Calculated properties

We ran PET-OMat-S+D3(BJ) (machine-learned potential) on As2 Se1 Te2 (C2/m, monoclinic) and found that its atomic volume is 25.8 Å^3/atom. When Cl1 Cs1 F1 H1 (Ima2, orthorhombic) ((010)-plane biaxial strain: -0.5%) is calculated with DFT (PBEsol), the maximum first-shell F–neighbour separation r$_{max}$ is 1.030 Å. When Al3 As3 In2 P2 (R3m, rhombohedral) (at p = 4 GPa) is calculated with AM05, the calculated minimum direct band gap is 1.100 eV. When Mg2PbGeO4 (Cm) is calculated with DFT-LDA (remark: doubtful: the cell isn't fully relaxed), the m$_{e}$* is 0.42 m₀.